[r2SCAN on HSE06 geometries] wurtzite AlN, lithium atom occupying an aluminum lattice site adjacent to a carbon atom occupying a nitrogen lattice site, charge 0, spin 1/2, about Cs symmetry, nucleus: Al with 3 N at 1.84 to 2.01 Å, 1 C at 1.90 Å and 2 Al at 2.53 Å, 1.9 Å from the atom with the most spin (remark: this charge is never the stable one; the isotropic part lacks core polarization): isotropic ²⁷Al hyperfine coupling a = -35.5 MHz, axial ²⁷Al hyperfine coupling b (A∥ = a + 2b) = -0.64 MHz
[r2SCAN on HSE06 geometries] α-Al₂O₃, interstitial copper adjacent to a gallium atom occupying an aluminum lattice site, charge 0, spin 1/2, about C3 symmetry, nucleus: Al with 6 O at 1.85 to 2.00 Å, 2.79 Å from the atom with the most spin, mean of 3 alike (remark: this charge is never the stable one; the isotropic part lacks core polarization): isotropic ²⁷Al hyperfine coupling a = -1.87 MHz, axial ²⁷Al hyperfine coupling b (A∥ = a + 2b) = 0.42 MHz